First-principles data

According to r2SCAN+rVV10, Cs$_3$SmU$_2$S$_6$ (cesium samarium uranium sulfide) (C2/m) has a sizes of spin moments without 4f moments (with spin-orbit coupling, U) of 2.37 μB and a net spin moment without 4f moments (with spin-orbit coupling) of 5.71 μB per formula unit.